Ga4 O7 Sr1 [Pmn2₁]
functional: r2SCAN
conduction-band effective mass: 0.36 m₀

barium hexafluoropalladate [R3̄m]
functional: r2SCAN
mean net atomic charge of Ba from Bader analysis: 1.79 e
mean net atomic charge of Pd from Bader analysis: 1.90 e
mean net atomic charge of F from Bader analysis: -0.61 e

Ag1 Cu1 P2 S6 [C2/c]
functional: r2SCAN
occupation n_4d per Ag atom: 9.8
DOS-weighted average of E − E_VBM over occupied Ag 4d states: -3.31 eV
occupation n_3d per Cu atom: 9.8
DOS-weighted average of E − E_VBM over occupied Cu 3d states: -1.43 eV
occupation n_3p per P atom: 2.8
occupation n_3p per S atom: 4.5

C₁₈H₁₇FN₂O [P1̄]
functional: r²SCAN+rVV10
atomic volume: 9.2 Å³/atom

As1 Cl6 Cs1 [C2/c]
functional: r²SCAN+SOC
valence-band spin splitting Δv: 0.00 meV
spin-splitting coefficient αVB: 0.00 eV Å
CB spin splitting: 0.00 meV
spin-splitting coefficient αCB: 0.00 eV Å

Cl1 Gd1 O3 Se1 [Pnma]
functional: r2SCAN
magnetic moment per atom: 0.00 μB per atom

Au2 Rh1 Sc4 Zn1 [R3̄m]
functional: r2SCAN
electronic density of states N(EF) with SO coupling: 0.65 per eV per atom

Al4 Ba1 Ru1 [Pmma]
functional: r2SCAN
reflectivity (450 nm): 45 %
reflectivity (550 nm): 43 %
reflectivity (633 nm): 44 %
reflectivity (650 nm): 44 %

As3 La1 Rh6 Si1 [P6̄m2]
functional: r2SCAN
lanthanum 5d density of states at the Fermi energy per eV per lanthanum atom: 0.30
lanthanum 4f density of states at the Fermi energy per eV per lanthanum atom: 0.054
rhodium 4d density of states at the Fermi energy per eV per rhodium atom: 0.60
silicon 3p density of states at the Fermi energy per eV per silicon atom: 0.17
arsenic 4s density of states at the Fermi energy per eV per arsenic atom: 0.035
arsenic 4p density of states at the Fermi energy per eV per arsenic atom: 0.27

KNb4O5F [P4/mmm]
functional: r2SCAN
imaginary part of the dielectric constant due to interband transitions at 3 eV: 7.2
imaginary part of the dielectric constant due to interband transitions at 5 eV: 4.1

magnesium indium oxide [Cm]
functional: r2SCAN
calculated band-gap energy: 1.96 eV

Sm2Te5 [Cmcm]
functional: r²SCAN+rVV10
smallest tellurium–tellurium separation d_min: 3.10 angstrom
NN Sm–Te separation: 3.20 angstrom

I5 Rb2 Tl3 [C2/m]
functional: r²SCAN+rVV10
E_above_hull: 48 meV atom⁻¹
cohesive energy per atom: 2.67 eV/atom
density: 5.25 g/cm³
spin-orbit-corrected formation energy per atom: -1.017 eV/atom

F6 Hg1 Ir1 Tl1 [P3̄1c]
functional: r2SCAN
zz component of the Tl electric-field-gradient tensor in its principal axis system: -2.13 ×10²¹ V/m²
asymmetry parameter η of the Tl EFG tensor: 0.00
zz component of the F electric-field-gradient tensor in its principal axis system: 13.0 ×10²¹ V/m²
asymmetry parameter η of the F EFG tensor: 0.80

Fe2 Na1 O3 [P2₁/m]
functional: r²SCAN+U
valence band effective density of states Nv at 300 K: 3e+20 per cm³
energy separation to the next valence band of the same spin: 0.25 eV
magnitude of the VBM offset between spin channels: 0.98 eV

Cu5 Pd4 Rh1 [P4/mmm]
functional: r2SCAN
mean net atomic charge of Rh from Bader analysis: -0.17 e
mean net atomic charge of Pd from Bader analysis: -0.26 e
mean net atomic charge of Cu from Bader analysis: 0.25 e

Cl6 In1 K1 Zr1 [P3̄1c]
functional: r²SCAN+SOC
valence-band spin splitting Δv: 0.00 meV
spin-splitting coefficient αVB: 0.00 eV Å
CB spin splitting: 0.00 meV
spin-splitting coefficient αCB: 0.00 eV Å

Co1 P1 Pd5 [P4/mmm]
functional: r2SCAN
reflectivity (450 nm): 59 %
reflectivity (550 nm): 58 %
reflectivity (633 nm): 59 %
reflectivity (650 nm): 60 %

C₁₆H₁₄Cu₂I₂N₄S₂ [P2₁/c]
functional: r²SCAN+rVV10
occupation n_1s per H atom: 0.6
DOS-weighted average of E − E_VBM over occupied H 1s states: -6.90 eV
occupation n_3p per S atom: 3.9
DOS-weighted average of E − E_VBM over occupied S 3p states: -4.00 eV
occupation n_5p per I atom: 5.5
DOS-weighted average of E − E_VBM over occupied I 5p states: -2.70 eV

Cs1 F8 Ga1 Pb2 [P1̄]
functional: r2SCAN
atomic volume: 16.9 Å³/atom

Cu1 Ge2 Se4 [P4̄2m]
functional: r²SCAN+rVV10
occupation n_3d per Cu atom: 9.7
copper 3d band centre (filled states only, Fermi level at zero): -2.71 eV
occupation n_4s per Ge atom: 1.5
germanium 4s band centre (filled states only, Fermi level at zero): -9.67 eV
occupation n_4p per Ge atom: 2.2
occupation n_4p per Se atom: 4.4

Au1 Pt1 Sc1 Y1 [P4mm]
functional: r2SCAN
spectral width of the indefinite-permittivity range: 0.00 eV
mean imaginary part of the interband dielectric function from 800 to 2500 nm: 16

Ga1 O1 S1 Y3 [P2₁/m]
functional: r2SCAN
CIE 1976 lightness: 70
CIELAB a*: 0.00
yellowness (b*): 16
CIELAB chroma: 16

Cr1 Li2 Pa1 Se4 [P2/m]
functional: r2SCAN
atomic volume: 21.7 Å³/atom

Ti4AuGaC2 [P-6m2]
functional: r2SCAN
net spin moment with SOC: 0.36 μB per formula unit

CsLi2UCl6 [C2/c]
functional: r²SCAN+U
Js: 0.11 T

Ge3 Mo1 V12 [Pmmm]
functional: r2SCAN
occupation n_3d per V atom: 4.0
vanadium 3d band centre (filled states only, Fermi level at zero): -1.56 eV
occupation n_4d per Mo atom: 5.4
molybdenum 4d band centre (filled states only, Fermi level at zero): -2.40 eV
occupation n_4s per Ge atom: 1.3
germanium 4s band centre (filled states only, Fermi level at zero): -9.67 eV

B4 Mo1 Nb2 Ti3 [Amm2]
functional: r2SCAN
unscreened Drude plasma frequency ħω_p: 3.90 eV
smallest principal value of unscreened ħω_p: 3.38 eV
lowest plasmon energy ħω_pl: 21.75 eV
total solar absorptance of an opaque surface: 44 %
daylight transmittance of a 10 nm film: 19 %
spectral width of the indefinite-permittivity range: 0.00 eV

In1 N2 Sb1 Ti4 [P6̄m2]
functional: r2SCAN
imaginary part of the dielectric constant due to interband transitions at 3 eV: 11
imaginary part of the dielectric constant due to interband transitions at 5 eV: 11

Ca1 Cu1 Ge3 Sr1 [Fmmm]
functional: r2SCAN
NN Cu–Ge separation: 2.32 angstrom
NN Ca–Ge separation: 3.26 angstrom
NN Sr–Ge separation: 3.32 angstrom

Cl4 In1 Mn1 Tl1 [P2₁/m]
functional: r²SCAN+U+rVV10
magnetic moment per atom: 0.00 μB per atom

Ag3 Al1 La3 [C2/m]
functional: r2SCAN
Js: 0.046 T
spin polarisation at the Fermi level: 4 %